Calculated properties

When 4H-SiC (P63mc) doped with indium to 1.3×10²¹ cm⁻³ (2.78% of the carbon sites) (ordered array of neutral impurities on hexagonal (h) sites, 4 nearest-neighbor Si, pure host's r2SCAN lattice, local symmetry 3m, spin-orbit coupling neglected) is calculated with TASK on r2SCAN geometries (remark: not checked against measurements; another form is close in energy, and other methods may prefer it), the energy shift on doping of the lowest component of the split valence band maximum in the majority-spin channel is -0.188 eV, the spectral weight w of the lowest-lying sublevel of the majority-spin valence-band edge is 80 %, the doping-induced energy shift of the second-lowest VBM sublevel, majority spin is 2.033 eV and the VBM spectral weight in the second lowest of its split levels (majority spin) is 11 %.
When F-43m 3C-SiC with Al impurities filling 3.7% of the C sites (N_Al = 1.8×10²¹ cm⁻³) (non-SOC calculation, ordered array of neutral impurities, host at its undoped r2SCAN lattice constants) is calculated with TASK on r2SCAN geometries (remark: not checked against measurements; the valence band edge is ill-defined), the energy shift on doping of the lowest component of the split valence band maximum in the majority-spin channel is -0.261 eV, the spectral weight w of the lowest-lying sublevel of the majority-spin valence-band edge is 75 %, the doping-induced energy shift of the second-lowest VBM sublevel, majority spin is 1.654 eV and the VBM spectral weight in the second lowest of its split levels (majority spin) is 18 %.
We ran HSE06 on r2SCAN geometries on F-43m 3C-SiC with N impurities filling 6.25% of the Si sites (N_N = 3.0×10²¹ cm⁻³) (ordered neutral dopants, r2SCAN lattice parameters of the pristine host, site symmetry 3m, spin-orbit coupling neglected) (remark: not checked against measurements; the valence band edge is ill-defined) and found that its energy shift on doping of the lowest component of the split valence band maximum in the majority-spin channel is -0.055 eV, its spectral weight w of the lowest-lying sublevel of the majority-spin valence-band edge is 61 %, its doping-induced energy shift of the second-lowest VBM sublevel, majority spin is 0.385 eV and its VBM spectral weight in the second lowest of its split levels (majority spin) is 22 %.
When heavily indium-doped Si3Ge (P-4m2) with 12.5% germanium-site substitution (1.5×10²¹ cm⁻³) (ordered-alloy model without spin-orbit coupling, periodic arrangement of neutral dopant atoms, undoped bulk r2SCAN cell dimensions) is calculated with r2SCAN (remark: not checked against measurements), the Ev(doped) − Ev(undoped) for the lowest sublevel of the split edge is -0.850 eV, the weight of the lowest split VBM level in the spectral function is 12 %, the doping-induced shift of the second-lowest VBM-derived level is 0.288 eV and the spectral weight of the second-lowest sublevel of the split valence band edge is 85 %.
When SiGe (F-43m) with N on 6.25% of the Ge sites (1.5×10²¹ cm⁻³) (ordered alloy, periodic array of neutral dopants, at the undoped r2SCAN lattice, site symmetry 3m, no spin-orbit coupling) is calculated with TASK on r2SCAN geometries (remark: not checked against measurements; another form is close in energy, and other methods may prefer it), the ΔE on doping, lowest split VBM level (minority spin) is -0.164 eV, the spectral weight of the lowest-energy component of the split valence band maximum in the minority-spin channel is 54 %, the dopant-induced shift ΔE of the second-lowest sublevel of the minority-spin valence-band edge is -0.068 eV and the VBM spectral weight in the second lowest of its split levels (minority spin) is 24 %.
When 4H-SiC (P63mc) doped with tin to 1.3×10²¹ cm⁻³ (2.78% of the carbon sites) (ordered array of neutral impurities on hexagonal (h) sites, 4 nearest-neighbor Si, pure host's r2SCAN lattice, local symmetry 3m, spin-orbit coupling neglected) is calculated with TASK on r2SCAN geometries (remark: not checked against measurements; another form is close in energy, and other methods may prefer it; the valence band edge is ill-defined), the Ev(doped) − Ev(undoped) for the lowest sublevel of the split edge is -0.218 eV, the weight of the lowest split VBM level in the spectral function is 76 %, the doping-induced shift of the second-lowest VBM-derived level is 1.466 eV and the spectral weight of the second-lowest sublevel of the split valence band edge is 17 %.
We ran r2SCAN on heavily nitrogen-doped silicon (Fd-3m, 3.12% of sites substituted, 1.5×10²¹ cm⁻³) (ordered neutral dopants, r2SCAN lattice parameters of the pristine host, site symmetry 3m, spin-orbit coupling neglected) (remark: not checked against measurements; another form is close in energy, and other methods may prefer it) and found that its ΔE on doping, lowest split VBM level (minority spin) is -0.111 eV, its spectral weight of the lowest-energy component of the split valence band maximum in the minority-spin channel is 56 %, its dopant-induced shift ΔE of the second-lowest sublevel of the minority-spin valence-band edge is 0.001 eV and its VBM spectral weight in the second lowest of its split levels (minority spin) is 23 %.
When InGaZnO4 (space group R3m) doped with 3.1×10²¹ cm⁻³ B on 25% of the Ga sites (crystal with Ga and Zn in separate layers, periodic array of neutral dopants, at the undoped r2SCAN lattice, site symmetry 3m, no spin-orbit coupling) is calculated with TASK on r2SCAN geometries (remark: not checked against measurements; the valence band edge is ill-defined), the Ev(doped) − Ev(undoped) for the lowest sublevel of the split edge is -0.285 eV, the weight of the lowest split VBM level in the spectral function is 20 %, the doping-induced shift of the second-lowest VBM-derived level is 0.327 eV and the spectral weight of the second-lowest sublevel of the split valence band edge is 45 %.
We ran HSE06 on r2SCAN geometries on ZnO (hexagonal, P63mc) with 2.78% S occupancy on the O site (1.2×10²¹ cm⁻³) (non-SOC calculation, ordered array of neutral impurities, host at its undoped r2SCAN lattice constants) (remark: not checked against measurements) and found that its Ev(doped) − Ev(undoped) for the lowest sublevel of the split edge is -0.173 eV, its weight of the lowest split VBM level in the spectral function is 34 %, its doping-induced shift of the second-lowest VBM-derived level is 0.190 eV and its spectral weight of the second-lowest sublevel of the split valence band edge is 60 %.
We ran TASK on r2SCAN geometries on silicon-doped P6₃mc GaN with 1.39% substitution on the nitrogen sublattice (6.1×10²⁰ dopant atoms/cm³) (non-SOC calculation, ordered array of neutral impurities, host at its undoped r2SCAN lattice constants) (remark: not checked against measurements) and found that its energy shift on doping of the lowest component of the split valence band maximum in the majority-spin channel is -0.071 eV, its spectral weight w of the lowest-lying sublevel of the majority-spin valence-band edge is 74 %, its doping-induced energy shift of the second-lowest VBM sublevel, majority spin is 0.704 eV and its VBM spectral weight in the second lowest of its split levels (majority spin) is 17 %.
When 2H-MoS2 (P63/mmc) with P on 6.25% of the S sites (2.3×10²¹ cm⁻³) (bulk layered crystal, periodic array of neutral dopants, at the undoped r2SCAN+rVV10 lattice, no spin-orbit coupling) is calculated with r2SCAN on r2SCAN+rVV10 geometries (remark: not checked against measurements), the Ev(doped) − Ev(undoped) for the lowest sublevel of the split edge is -0.618 eV, the weight of the lowest split VBM level in the spectral function is 14 %, the doping-induced shift of the second-lowest VBM-derived level is 0.302 eV and the spectral weight of the second-lowest sublevel of the split valence band edge is 82 %.
We ran LAK on r2SCAN+rVV10 geometries on N-doped 2H-WS2 (P63/mmc) with 2.08% of S sites substituted (7.7×10²⁰ cm⁻³) (layered crystal in bulk form, neutral dopant superlattice, r2SCAN+rVV10 cell parameters of the undoped host, SOC excluded) (remark: not checked against measurements) and found that its Ev(doped) − Ev(undoped) for the lowest sublevel of the split edge is -0.731 eV, its weight of the lowest split VBM level in the spectral function is 13 %, its doping-induced shift of the second-lowest VBM-derived level is 0.174 eV and its spectral weight of the second-lowest sublevel of the split valence band edge is 83 %.
We ran HSE06 on r2SCAN geometries on heavily nitrogen-doped Si3Ge (P-4m2) with 4.17% silicon-site substitution (1.5×10²¹ cm⁻³) (ordered alloy, periodic array of neutral dopants, site beside 4 Si, at the undoped r2SCAN lattice, site symmetry m, no spin-orbit coupling) (remark: not checked against measurements; another form is close in energy, and other methods may prefer it) and found that its ΔE on doping, lowest split VBM level (minority spin) is -0.121 eV, its spectral weight of the lowest-energy component of the split valence band maximum in the minority-spin channel is 57 %, its dopant-induced shift ΔE of the second-lowest sublevel of the minority-spin valence-band edge is 0.005 eV and its VBM spectral weight in the second lowest of its split levels (minority spin) is 24 %.
We ran LAK on r2SCAN geometries on Ge-doped InP (F-43m, 3.1×10²⁰ cm⁻³, 1.56% of P sites substituted) (ordered neutral dopants, r2SCAN+rVV10 lattice parameters of the pristine host, spin-orbit coupling neglected) (remark: not checked against measurements; its carriers are neither clearly free nor bound; the valence band edge is ill-defined) and found that its ΔE on doping, lowest split VBM level (minority spin) is -0.200 eV, its spectral weight of the lowest-energy component of the split valence band maximum in the minority-spin channel is 32 %, its dopant-induced shift ΔE of the second-lowest sublevel of the minority-spin valence-band edge is 0.161 eV and its VBM spectral weight in the second lowest of its split levels (minority spin) is 67 %.
When heavily thallium-doped silicon (Fd-3m, 3.12% of sites substituted, 1.5×10²¹ cm⁻³) (non-SOC calculation, ordered array of neutral impurities, host at its undoped r2SCAN lattice constants) is calculated with LAK on r2SCAN geometries (remark: not checked against measurements), the Ev(doped) − Ev(undoped) for the lowest sublevel of the split edge is -0.764 eV, the weight of the lowest split VBM level in the spectral function is 22 %, the doping-induced shift of the second-lowest VBM-derived level is 0.407 eV and the spectral weight of the second-lowest sublevel of the split valence band edge is 74 %.
We ran LAK on r2SCAN geometries on 3C-SiC (F-43m) with Ga on 1.56% of the C sites (7.6×10²⁰ cm⁻³) (periodic array of neutral dopants, at the undoped r2SCAN lattice, no spin-orbit coupling) (remark: not checked against measurements) and found that its energy shift on doping of the lowest component of the split valence band maximum in the majority-spin channel is -0.122 eV, its spectral weight w of the lowest-lying sublevel of the majority-spin valence-band edge is 83 %, its doping-induced energy shift of the second-lowest VBM sublevel, majority spin is 1.067 eV and its VBM spectral weight in the second lowest of its split levels (majority spin) is 14 %.